We ran r2SCAN meta-GGA on ScRhAu (P63/mmc) and found that its free-carrier plasma frequency is 4.61 eV, its Fermi-surface rms average of v_F is 5.13 ×10⁵ m/s, its product of electrical resistivity ρ and carrier mean free path λ is 12.4 ×10⁻¹⁶ Ω m², its lowest Drude plasma frequency is 4.27 eV, its ħω_p (max) is 4.77 eV and its ρλ product along the best axis is 11.9 ×10⁻¹⁶ Ω m². When SnPt4Pd4 (No. 139) is calculated with r2SCAN meta-GGA, the free-carrier plasma frequency is 5.43 eV, the Fermi-surface rms average of v_F is 4.08 ×10⁵ m/s, the product of electrical resistivity ρ and carrier mean free path λ is 7.96 ×10⁻¹⁶ Ω m², the lowest Drude plasma frequency is 5.18 eV, the ħω_p (max) is 5.90 eV and the ρλ product along the best axis is 6.77 ×10⁻¹⁶ Ω m². When PtNi2Zr5 (No. 140) is calculated with r2SCAN meta-GGA, the free-carrier plasma frequency is 2.04 eV, the Fermi-surface rms average of v_F is 1.67 ×10⁵ m/s, the product of electrical resistivity ρ and carrier mean free path λ is 21.5 ×10⁻¹⁶ Ω m², the lowest Drude plasma frequency is 1.53 eV, the ħω_p (max) is 2.25 eV and the ρλ product along the best axis is 18.1 ×10⁻¹⁶ Ω m². When GaCuMg6 (No. 139) is calculated with r2SCAN meta-GGA, the free-carrier plasma frequency is 7.04 eV, the Fermi-surface rms average of v_F is 10.4 ×10⁵ m/s, the product of electrical resistivity ρ and carrier mean free path λ is 10.7 ×10⁻¹⁶ Ω m², the lowest Drude plasma frequency is 6.93 eV, the ħω_p (max) is 7.25 eV and the ρλ product along the best axis is 10.2 ×10⁻¹⁶ Ω m². When CrPd2Se2 (No. 72) is calculated with r2SCAN meta-GGA, the free-carrier plasma frequency is 1.52 eV, the Fermi-surface rms average of v_F is 2.33 ×10⁵ m/s, the product of electrical resistivity ρ and carrier mean free path λ is 54.1 ×10⁻¹⁶ Ω m², the lowest Drude plasma frequency is 1.41 eV, the ħω_p (max) is 1.59 eV and the ρλ product along the best axis is 48.8 ×10⁻¹⁶ Ω m². When Ca2RuInN (P4/mmm) is calculated with r2SCAN meta-GGA, the free-carrier plasma frequency is 4.53 eV, the Fermi-surface rms average of v_F is 7.69 ×10⁵ m/s, the product of electrical resistivity ρ and carrier mean free path λ is 18.7 ×10⁻¹⁶ Ω m², the lowest Drude plasma frequency is 4.07 eV, the ħω_p (max) is 4.75 eV and the ρλ product along the best axis is 17.3 ×10⁻¹⁶ Ω m². We ran r2SCAN meta-GGA on CoTaP2 (No. 62) and found that its free-carrier plasma frequency is 3.31 eV, its Fermi-surface rms average of v_F is 3.71 ×10⁵ m/s, its product of electrical resistivity ρ and carrier mean free path λ is 17.7 ×10⁻¹⁶ Ω m², its lowest Drude plasma frequency is 2.32 eV, its ħω_p (max) is 3.96 eV and its ρλ product along the best axis is 12.5 ×10⁻¹⁶ Ω m². When ZnMn4Mo (No. 216) is calculated with r2SCAN meta-GGA, the free-carrier plasma frequency is 2.60 eV, the Fermi-surface rms average of v_F is 2.13 ×10⁵ m/s and the product of electrical resistivity ρ and carrier mean free path λ is 17.0 ×10⁻¹⁶ Ω m². When Ca2SbAs2 (No. 127) is calculated with r²SCAN+rVV10, the free-carrier plasma frequency is 3.05 eV, the Fermi-surface rms average of v_F is 5.85 ×10⁵ m/s, the product of electrical resistivity ρ and carrier mean free path λ is 34.2 ×10⁻¹⁶ Ω m², the lowest Drude plasma frequency is 2.24 eV, the ħω_p (max) is 4.23 eV and the ρλ product along the best axis is 22.4 ×10⁻¹⁶ Ω m². When Ba6AsTe2I3 (No. 12) is calculated with r²SCAN+rVV10, the free-carrier plasma frequency is 2.93 eV, the Fermi-surface rms average of v_F is 6.14 ×10⁵ m/s, the product of electrical resistivity ρ and carrier mean free path λ is 36.1 ×10⁻¹⁶ Ω m², the lowest Drude plasma frequency is 2.70 eV, the ħω_p (max) is 3.05 eV and the ρλ product along the best axis is 33.7 ×10⁻¹⁶ Ω m². When Sc6SbS4 (No. 63) is calculated with r2SCAN meta-GGA, the free-carrier plasma frequency is 2.31 eV, the Fermi-surface rms average of v_F is 2.41 ×10⁵ m/s, the product of electrical resistivity ρ and carrier mean free path λ is 25.5 ×10⁻¹⁶ Ω m², the lowest Drude plasma frequency is 1.85 eV, the ħω_p (max) is 2.82 eV and the ρλ product along the best axis is 19.0 ×10⁻¹⁶ Ω m². When Zn2Pt9Ni (No. 123) is calculated with r2SCAN meta-GGA, the free-carrier plasma frequency is 3.99 eV, the Fermi-surface rms average of v_F is 3.16 ×10⁵ m/s, the product of electrical resistivity ρ and carrier mean free path λ is 10.8 ×10⁻¹⁶ Ω m², the lowest Drude plasma frequency is 3.61 eV, the ħω_p (max) is 4.17 eV and the ρλ product along the best axis is 9.87 ×10⁻¹⁶ Ω m². We ran r2SCAN meta-GGA on Hf8CN4 (No. 166) and found that its free-carrier plasma frequency is 3.44 eV, its Fermi-surface rms average of v_F is 3.77 ×10⁵ m/s, its product of electrical resistivity ρ and carrier mean free path λ is 16.5 ×10⁻¹⁶ Ω m², its lowest Drude plasma frequency is 3.18 eV, its ħω_p (max) is 3.57 eV and its ρλ product along the best axis is 16.0 ×10⁻¹⁶ Ω m². We ran r2SCAN meta-GGA on NiCa (No. 63) and found that its free-carrier plasma frequency is 3.35 eV, its Fermi-surface rms average of v_F is 4.47 ×10⁵ m/s, its product of electrical resistivity ρ and carrier mean free path λ is 20.3 ×10⁻¹⁶ Ω m², its lowest Drude plasma frequency is 2.61 eV, its ħω_p (max) is 4.08 eV and its ρλ product along the best axis is 12.4 ×10⁻¹⁶ Ω m². When ordered SrSn1.5Ge0.5 (No. 25) is calculated with r2SCAN meta-GGA, the free-carrier plasma frequency is 4.48 eV, the Fermi-surface rms average of v_F is 8.52 ×10⁵ m/s, the product of electrical resistivity ρ and carrier mean free path λ is 21.8 ×10⁻¹⁶ Ω m², the lowest Drude plasma frequency is 3.97 eV, the ħω_p (max) is 5.14 eV and the ρλ product along the best axis is 18.3 ×10⁻¹⁶ Ω m². We ran r2SCAN meta-GGA on BaNiGe (P213) and found that its free-carrier plasma frequency is 2.20 eV, its Fermi-surface rms average of v_F is 4.33 ×10⁵ m/s and its product of electrical resistivity ρ and carrier mean free path λ is 44.5 ×10⁻¹⁶ Ω m². When VThB4 (No. 65) is calculated with r2SCAN meta-GGA, the free-carrier plasma frequency is 1.11 eV, the Fermi-surface rms average of v_F is 2.46 ×10⁵ m/s, the product of electrical resistivity ρ and carrier mean free path λ is 107 ×10⁻¹⁶ Ω m², the lowest Drude plasma frequency is 0.94 eV, the ħω_p (max) is 1.39 eV and the ρλ product along the best axis is 73.5 ×10⁻¹⁶ Ω m². We ran r2SCAN meta-GGA on Pd2Mg5Sc4 (No. 10) and found that its free-carrier plasma frequency is 3.16 eV, its Fermi-surface rms average of v_F is 3.46 ×10⁵ m/s, its product of electrical resistivity ρ and carrier mean free path λ is 18.6 ×10⁻¹⁶ Ω m², its lowest Drude plasma frequency is 2.84 eV, its ħω_p (max) is 3.69 eV and its ρλ product along the best axis is 15.0 ×10⁻¹⁶ Ω m². We ran r2SCAN meta-GGA on B2 PbS and found that its free-carrier plasma frequency is 1.69 eV, its Fermi-surface rms average of v_F is 3.62 ×10⁵ m/s and its product of electrical resistivity ρ and carrier mean free path λ is 71.9 ×10⁻¹⁶ Ω m². When Ag3GeS4 (No. 121) is calculated with r2SCAN meta-GGA, the free-carrier plasma frequency is 2.18 eV, the Fermi-surface rms average of v_F is 1.99 ×10⁵ m/s, the product of electrical resistivity ρ and carrier mean free path λ is 22.3 ×10⁻¹⁶ Ω m², the lowest Drude plasma frequency is 2.05 eV, the ħω_p (max) is 2.25 eV and the ρλ product along the best axis is 19.7 ×10⁻¹⁶ Ω m². When Ru2La6N (No. 14) is calculated with r2SCAN meta-GGA, the free-carrier plasma frequency is 1.83 eV, the Fermi-surface rms average of v_F is 2.17 ×10⁵ m/s, the product of electrical resistivity ρ and carrier mean free path λ is 34.6 ×10⁻¹⁶ Ω m², the lowest Drude plasma frequency is 1.53 eV, the ħω_p (max) is 2.27 eV and the ρλ product along the best axis is 24.4 ×10⁻¹⁶ Ω m². When CeTe (No. 221) is calculated with r²SCAN+rVV10, the free-carrier plasma frequency is 2.56 eV, the Fermi-surface rms average of v_F is 3.46 ×10⁵ m/s, the product of electrical resistivity ρ and carrier mean free path λ is 28.7 ×10⁻¹⁶ Ω m² and the degree of spin polarization of the current is 24 %. We ran r2SCAN meta-GGA on Y2CuAl7 (P4mm) and found that its free-carrier plasma frequency is 3.39 eV, its Fermi-surface rms average of v_F is 4.99 ×10⁵ m/s, its product of electrical resistivity ρ and carrier mean free path λ is 23.4 ×10⁻¹⁶ Ω m², its lowest Drude plasma frequency is 3.27 eV, its ħω_p (max) is 3.45 eV and its ρλ product along the best axis is 22.4 ×10⁻¹⁶ Ω m². We ran r2SCAN meta-GGA on PtPd2Ba4 (No. 122) and found that its free-carrier plasma frequency is 1.84 eV, its Fermi-surface rms average of v_F is 3.37 ×10⁵ m/s, its product of electrical resistivity ρ and carrier mean free path λ is 54.2 ×10⁻¹⁶ Ω m², its lowest Drude plasma frequency is 1.81 eV, its ħω_p (max) is 1.89 eV and its ρλ product along the best axis is 51.1 ×10⁻¹⁶ Ω m². We ran r2SCAN meta-GGA on Zn4AgPdLa2 (No. 38) and found that its free-carrier plasma frequency is 3.61 eV, its Fermi-surface rms average of v_F is 4.66 ×10⁵ m/s, its product of electrical resistivity ρ and carrier mean free path λ is 18.9 ×10⁻¹⁶ Ω m², its lowest Drude plasma frequency is 3.03 eV, its ħω_p (max) is 4.09 eV and its ρλ product along the best axis is 15.4 ×10⁻¹⁶ Ω m². When Ir2MgCa2 (No. 15) is calculated with r2SCAN meta-GGA, the free-carrier plasma frequency is 2.97 eV, the Fermi-surface rms average of v_F is 3.96 ×10⁵ m/s, the product of electrical resistivity ρ and carrier mean free path λ is 24.5 ×10⁻¹⁶ Ω m², the lowest Drude plasma frequency is 1.90 eV, the ħω_p (max) is 3.82 eV and the ρλ product along the best axis is 16.3 ×10⁻¹⁶ Ω m². When Ga3NiZr2 (No. 8) is calculated with r2SCAN meta-GGA, the free-carrier plasma frequency is 3.29 eV, the Fermi-surface rms average of v_F is 3.90 ×10⁵ m/s, the product of electrical resistivity ρ and carrier mean free path λ is 18.3 ×10⁻¹⁶ Ω m², the lowest Drude plasma frequency is 2.92 eV, the ħω_p (max) is 3.86 eV and the ρλ product along the best axis is 13.6 ×10⁻¹⁶ Ω m². We ran r2SCAN meta-GGA on Ag4LaCa (No. 216) and found that its free-carrier plasma frequency is 3.87 eV, its Fermi-surface rms average of v_F is 4.67 ×10⁵ m/s and its product of electrical resistivity ρ and carrier mean free path λ is 15.8 ×10⁻¹⁶ Ω m². We ran r2SCAN meta-GGA on Ga9Pd3Sr2 (No. 15) and found that its free-carrier plasma frequency is 3.31 eV, its Fermi-surface rms average of v_F is 6.41 ×10⁵ m/s, its product of electrical resistivity ρ and carrier mean free path λ is 30.4 ×10⁻¹⁶ Ω m², its lowest Drude plasma frequency is 2.72 eV, its ħω_p (max) is 3.59 eV and its ρλ product along the best axis is 26.0 ×10⁻¹⁶ Ω m². We ran r2SCAN meta-GGA on Zn2ScLa (No. 123) and found that its free-carrier plasma frequency is 3.64 eV, its Fermi-surface rms average of v_F is 3.76 ×10⁵ m/s, its product of electrical resistivity ρ and carrier mean free path λ is 15.8 ×10⁻¹⁶ Ω m², its lowest Drude plasma frequency is 3.01 eV, its ħω_p (max) is 3.92 eV and its ρλ product along the best axis is 13.6 ×10⁻¹⁶ Ω m². When V7Ge (I4/mmm) is calculated with r2SCAN meta-GGA, the free-carrier plasma frequency is 2.09 eV, the Fermi-surface rms average of v_F is 1.60 ×10⁵ m/s, the product of electrical resistivity ρ and carrier mean free path λ is 19.7 ×10⁻¹⁶ Ω m², the lowest Drude plasma frequency is 1.94 eV, the ħω_p (max) is 2.16 eV and the ρλ product along the best axis is 18.8 ×10⁻¹⁶ Ω m². When Zn12Sc (No. 139) is calculated with r2SCAN meta-GGA, the free-carrier plasma frequency is 5.76 eV, the Fermi-surface rms average of v_F is 10.1 ×10⁵ m/s, the product of electrical resistivity ρ and carrier mean free path λ is 15.7 ×10⁻¹⁶ Ω m², the lowest Drude plasma frequency is 5.07 eV, the ħω_p (max) is 6.95 eV and the ρλ product along the best axis is 11.0 ×10⁻¹⁶ Ω m².